DFT results

We ran DFT-r2SCAN on TiTaVO6 (titanium tantalum vanadium oxide) [P42nm] (remark: the magnetic order is undecided) and found that its lead of parallel spins over the best other order is -3 meV per magnetic atom. When GdB3O6 [Cc] is calculated with DFT-r2SCAN, the lead of parallel spins over the best other order is -1 meV per magnetic atom. When Pr4Cu4O11 (praseodymium copper oxide) [P2/m] is calculated with r2SCAN+U (remark: 4f moments left out), the lead of parallel spins over the best other order is -153 meV per magnetic atom. We ran r2SCAN+U on Cu2AsO4 [Pnma] (remark: the magnetic order is undecided) and found that its lead of parallel spins over the best other order is 0.0 meV per magnetic atom. We ran r2SCAN+U on Ag2CuO4 [P21/c] and found that its lead of parallel spins over the best other order is -22 meV per magnetic atom.